Computed values

According to HSE06, a lead dopant on a gallium site (Pb_Ga) in ordered Mg₇In₀.₅Ga₀.₅ (P4/mmm) (1-in-4 replacement) has a substitution energy of -0.07 eV.
At the HSE06 level, a (110)-oriented Ca1 Co1 H6 Na1 surface (F-43m) (film thickness 9.8 Å) shows an ionisation energy of 6.45 eV.
At the PBEsol level, Ba3 O12 Ta4 (Im-3m) shows a bulk modulus B0 of 203 GPa.
According to HSE06, a scandium dopant on a barium site (Sc_Ba) (site 2 of 2) in Ba2 O3 Zn1 (C2/c) (1-in-8 replacement) (remark: doubtful: it includes the strain energy of another functional's geometry) has a substitution energy of 0.34 eV.
According to SCAN, MgSnGeO3 (Cm) has a calculated bandgap energy of 2.08 eV.
At the r2SCAN level, a (110)-oriented C1 Mo1 Ti1 surface (I4₁md) (film thickness 7.5 Å) shows an electronic density of states near the Fermi level (within about 0.2 eV) of 0.577 states/eV per atom.
At the HSE06 level, a (11-20)-oriented Hf1 N4 Nb1 Zr2 surface (R3m) (film thickness 6.4 Å) shows an electronic density of states near the Fermi level (within about 0.2 eV) of 0.357 states/eV per atom.
According to LDA, a lead dopant on a molybdenum site (Pb_Mo) in beta-MoGe₂ (I4/mmm) (1-in-9 replacement) (remark: doubtful: it includes the strain energy of another functional's geometry) has a substitution energy of 4.85 eV.
According to SOGGA, C1 Ge2 La2 Mn2 (C2/m) has an electronic density of states near the Fermi level (within about 0.2 eV) of 0.924 states/eV per atom.
At the HSE06 level, a neutral oxygen vacancy defect (Vac_O) (next to 2 Ca and 2 Sn) in Ca1 O3 Sn1 (P2₁/c) (40-atom supercell, elemental reference states) (remark: doubtful: it includes the strain energy of another functional's geometry) shows a defect formation enthalpy ΔHf of 4.42 eV.
According to PBEsol, a neutral Se vacancy (site 1 of 2) in a sheet of NbSe2I2 (30-atom cell, from the pure elements) has a defect formation enthalpy ΔHf of 0.64 eV.
According to PBEsol, a zinc dopant on an indium site (Zn_In) in ordered BaIn₀.₅Ga₁.₅Ge₂ (P-4m2) (1-in-4 replacement) (remark: doubtful) has a substitution energy of -0.29 eV.
At the PBEsol level, a selenium dopant on a bismuth site (Se_Bi) (site 3 of 3) in Bi3 Sb1 Y4 (P2/c) (1-in-12 replacement) shows a substitution energy of -1.72 eV.
According to HSEsol, a neutral platinum vacancy defect (Vac_Pt) in Ir2 Pt1 Zr1 (P4/mmm) (supercell of 32 atoms) has an electronic density of states near the Fermi level (within about 0.4 eV) of 0.429 states/eV per atom.
At the SOGGA level, Nb1 Ru3 (I4/mmm) (remark: doubtful: it includes the strain energy of another functional's geometry) shows an E_form of -0.06 eV per atom.
At the PBEsol+D3(BJ) level, a (101)-oriented Ba2 Zn1 surface (I4/mcm) (film thickness 13.7 Å) shows a work function φ of 2.48 eV.
At the vdW-DF2 level, a neutral silicon-on-carbon antisite defect (Si_C) in C1 Ge4 Si4 Sn1 (I-4m2) (supercell of 50 atoms) shows an electronic density of states near the Fermi level (within about 0.4 eV) of 0.153 states/eV per atom.
At the r2SCAN level, a (110)-oriented Fe1 Pt5 surface (P4/mmm) (film thickness 3.9 Å) (remark: doubtful) shows a work function φ of 5.49 eV.
As measured, Cu2ZnGeS4 (Pmn21) has a band gap of 2.1 eV (orthorhombic). According to HSE12s, wurtzite-stannite Cu₂ZnGeS₄ (Pmn2₁) has a calculated largest energy gap near the Fermi level of 2.125 eV and a calculated HOMO-LUMO energy gap ΔEHL of 2.125 eV.
According to optB88-vdW, a 2D sheet of ordered ReS₀.₅Se₁.₅ (P-1) (1-layer) has an ionisation energy of 5.45 eV.
At the PBEsol level, Ta11TiAl3C9 (Cm) (middle pair) (remark: doubtful: the reference from which the result counts may be unsound) shows an E_int of the pair (< 0 for attraction) of 0.189 eV.
According to HSE06, a (001)-oriented Au1 Fe1 Pd3 surface (C2/c) (film thickness 6.7 Å) has a calculated bandgap energy of 0.00 eV.
According to PBEsol, Cd4 Fe1 O1 Se1 Te3 (P1) has an electronic density of states near the Fermi level (within about 0.4 eV) of 0.343 states/eV per atom, a spin polarization around the Fermi energy of -82.54 %, a highest spin magnetic moment among all atomic sites of 3.128 μB and a mixing enthalpy with respect to I-4 Cd₄FeOSe₄ and I-4 Cd₄FeOTe₄ of 3.536 meV atom⁻¹.
According to HISS, the (110) surface of LaNiAu2 (Cmcm) (11.5 Å film) has a calculated bandgap energy of 0.00 eV.